## T′-La2CuO4 in I4/mmm, (100) surface, 6.0 Å film
DFT (PBE) results
specific surface energy: 0.9 J m⁻²

## rock-salt LaSb in Fm-3m, (001) surface, 9.8 Å film
DFT (PBEsol) results
remark: doubtful
density of states within about 0.2 eV of the Fermi energy: 0.099 states/eV per atom